crystal; space group; system; method; remark; surface energy [J/m²]
PbSn2Te3 (100); Immm, no. 71; film 6.7 angstroms in thickness; HSEsol+SOC; doubtful: it includes the strain energy of another functional's geometry; 0.49
LaVNiP2 (100); I-4m2, no. 119; film 7.6 angstroms in thickness; optPBE-vdW; doubtful: it includes the strain energy of another functional's geometry; 1.33
BaPd2Ga (010); Pmmn, no. 59; film 13.9 angstroms in thickness; SevenNet-l3i5 (machine-learned potential); -; 0.87
γ-CsPbI3 (010); Pnma, no. 62; film 9.5 angstroms in thickness; DFT-r2SCAN; -; 0.16
rock-salt YSb; Fm-3m; (001) surface, 12.2 Å film; DFT-PBEsol; -; 0.64
CoPtCu2; I-4m2; (100) surface, 5.5 Å film; DFT-r2SCAN; doubtful: the reference from which the result counts may be unsound; 1.69
Nb2Rh; I4/mcm; (100) surface, 6.2 Å film; r²SCAN+SOC; -; 2.52
LaScNi2Ga2 (11-20); P-3m1, no. 164; film 8.5 angstroms in thickness; DFT-HSE06; doubtful: it includes the strain energy of another functional's geometry; 1.42